Calculations on Rh on Ir's site in amorphous Ir45Ta55 (mean over sites) with RPBE on r²SCAN geometries (remark: the same calculation in r2SCAN missed its lab check; a learned potential made the glass; only 2 sites gave a value; sites were chosen for an easy hop of the host's atom) yield a Q − Q_self for the vacancy hop, with Ir as the self-diffusing atom (barrier difference less binding) of -0.10 eV.